Calculated properties

crystal	symmetry	case	functional	remark	result
SrIr4In6	I-42m	-	PET-OMat-S (machine-learned potential)	-	softest optical mode frequency at q = 0 (negative if unstable) 35.68 cm-1
Ru5Ni3	P-6m2	(11-20) face, 5.3 Å film	HSE	doubtful: it includes the strain energy of another functional's geometry	surface energy σ 3.10 J/m²
TiMoSeTe3	C2/m	-	rVV10	-	density of states within about 0.4 eV of the Fermi energy 0.713 states/eV per atom
Nb2VRh	P42/mmc	-	r²SCAN	-	cell parameter a 5.049 angstrom; unit-cell edge length c 4.997 angstrom
LaIrCoO6	P312	(11-20) face, 10.1 Å film	HSE	doubtful: this k-mesh is coarse for a metal	ionisation energy 6.89 eV
Ta12Cr	R-3m	-	GGA-PBEsol	-	atomic volume 17.7 Å³/atom
Ba2SiSe4	P21/m	-	HSE	-	heat of formation -1.65 eV atom⁻¹
TaMo7	R-3m	(10-10) face, 6.4 Å film	HSE	doubtful: it includes the strain energy of another functional's geometry	surface energy σ 3.52 J/m²
RuPt4Cu2Al	P4/mmm	neutral Ru-on-Pt antisite, 32-atom cell	r²SCAN	-	density of states within about 0.4 eV of the Fermi energy 0.832 states/eV per atom
YWO4	C2/c	Hf dopant on an Y site, 1 in 4	LDA+U	-	density of states within about 0.4 eV of the Fermi energy 0.503 states/eV per atom
Ruddlesden-Popper Sr2TiO4	I4/mmm	(100) surface, 3.9 Å film	HISS	-	calculated minimum direct band gap 4.771 eV
InAl2N3	Imm2	(100) surface, 9.6 Å film	PET-OMat-S (machine-learned potential)	-	surface energy σ 1.79 J/m²
RbLiZnO2	C2/m	-	GAM	-	mh* (harmonic average over directions) 1.490 m0
Au4In2Sb	P21/m	neutral In interstitial, 28-atom cell	DFT-LDA	-	density of states within about 0.4 eV of the Fermi energy 0.378 states/eV per atom
Sn2GeSi	Pm	(010) surface, 6.4 Å film, hydrogen-capped	DFT-LDA	-	electron affinity (EA) 3.24 eV
CoPt2Ni4	R3m	(11-20) face, 6.5 Å film	GGA-PBEsol	-	work function φ 4.86 eV
Ba2NiF6	P-3m1	-	PET-OMat-S (machine-learned potential)	-	softest optical mode frequency at q = 0 (negative if unstable) -37.98 cm-1
Ga2AlAs3	Cc	C dopant on an As site (site 3 of 3), 1 in 24	PET-OMat-S (machine-learned potential)	-	substitutional energy 2.09 eV
HfPdIn	P31m	Sn substituting for In, 1 in 9	GGA-PBEsol	-	substitutional energy -0.25 eV
orthorhombic calcium ferrate(IV)	-	(100) face, 5.3 Å film	r2SCAN+rVV10	-	electron affinity (EA) 5.35 eV
RbKCaH4	I4mm	neutral vacant H site (site 3 of 3), 35-atom cell, from the pure elements	AM05	doubtful: it includes the strain energy of another functional's geometry	defect formation enthalpy ΔHf 1.63 eV
AlSc2GaN4	P2/m	-	GGA-PBEsol	-	atomic volume 10.0 Å³/atom
CsSnF2Br	Cm	(010) surface, 3.6 Å film	HSE12s	-	electron affinity (EA) 2.19 eV
Zr2BrCl3I4	P1	-	HSE06+D3	-	volumetric mass density 3.863 g cm⁻³; mean nearest-neighbour distance 2.557 angstrom; cell parameter a 7.055 angstrom; cell parameter along the b axis 7.784 angstrom; unit-cell edge length c 7.797 angstrom; mean nearest-neighbour (NN) separation for bromine 2.475 angstrom